gadolinium stannate [Fd-3m], Hf_Gd defect, 1/8 substitution
functional: PBEsol
remark: doubtful
net μ_spin per cell: 48.42 μ_B
highest spin moment of any atom: 6.818 μ_B

tetragonal SiS2 [I-42d], Sb substituting for Si, 1 in 8
functional: LDA
remark: doubtful
net μ_spin per cell: 0.021 μ_B
highest spin moment of any atom: 0.003 μ_B

LaCu2BiO2Se2 [P4mm], Sb_Se defect (site 2 of 2), 1/8 substitution
functional: mBEEF
remark: doubtful
net μ_spin per cell: 0.333 μ_B
highest spin moment of any atom: 0.039 μ_B

spinel nickel orthogermanate, Sn_Ni defect, 25% Sn doping
functional: mBJ
remark: doubtful: the moment doesn't fit the electron count, so bands are partly filled on this k-mesh
net μ_spin per cell: 5.058 μ_B
highest spin moment of any atom: 1.694 μ_B

KNa2LaCl6 [R3], neutral La-on-Na antisite (site 2 of 2), 30-atom cell
functional: LDA
remark: doubtful
net μ_spin per cell: 0.000 μ_B
highest spin moment of any atom: 0.000 μ_B

iron antimonide FeSb4 [C222_1], neutral N_i defect, 30-atom simulation cell
functional: PBEsol
remark: doubtful: the moment doesn't fit the electron count, so bands are partly filled on this k-mesh
net μ_spin per cell: 0.640 μ_B
highest spin moment of any atom: 0.277 μ_B

Hg3AsS4Br [P6_3mc], In_Hg defect, 1/12 substitution
functional: vdW-DF-C09
remark: doubtful
net μ_spin per cell: 0.000 μ_B
highest spin moment of any atom: 0.000 μ_B

In8P3As5 [P3m1], Hg_In defect (site 3 of 8), 1/24 substitution
functional: HSE06
remark: doubtful
net μ_spin per cell: 0.000 μ_B
highest spin moment of any atom: 0.000 μ_B

magnesium mercury zinc sulfide MgHgZnS3 [C2], Sb_Hg defect, 1/5 substitution
functional: PBEsol
remark: doubtful: it relaxed to a cell whose proportions differ from the given one's by over 8%
net μ_spin per cell: 0.924 μ_B
highest spin moment of any atom: 0.238 μ_B

Ca2MnWN4 [Pmn21], neutral N vacancy (site 2 of 3), 32-atom cell
functional: PBEsol
net μ_spin per cell: 0.926 μ_B
highest spin moment of any atom: 3.548 μ_B

AgNi2GaF8 [Cmmm], neutral F vacancy (2-fold site), 24-atom cell
functional: r²SCAN+rVV10
net μ_spin per cell: 7 μ_B
highest spin moment of any atom: 1.770 μ_B

ScTl2InBr6 [R3], neutral Sc-on-Tl antisite (site 2 of 2), 30-atom cell
functional: r2SCAN
remark: doubtful: the run may have ended in a false, metastable or unconverged electronic or spin state
net μ_spin per cell: 2 μ_B
highest spin moment of any atom: 0.578 μ_B